DFT results

We ran rev-vdW-DF2 on the transition state for diffusion of O into the Ru(10-11) surface (the most weakly bound atom of an adsorbed layer of 4.5 O atoms/nm² (3 per cell), with the others left on the surface, between its most stable site up to 2.15 Å deep and that 2.15 to 4.3 Å deep) and found that its vibrational frequency of O in the fixed host (lower of two modes across the path) is 577 cm⁻¹ and its vibrational frequency of O in the fixed host (higher of two modes across the path) is 719 cm⁻¹.
We ran rev-vdW-DF2 on subsurface interstitial O in the TiN(100) slab (weakest-bound O at 9.8 atoms/nm² (7/cell), most stable site at 2.15–4.3 Å depth, others still adsorbed) (remark: metastable, as a structure with a displaced host atom lies over 1 eV lower) and found that its vibrational frequency of O in the fixed host (lowest of three modes) is 470 cm⁻¹, its vibrational frequency of O in the fixed host (middle of three modes) is 558 cm⁻¹ and its vibrational frequency of O in the fixed host (highest of three modes) is 761 cm⁻¹.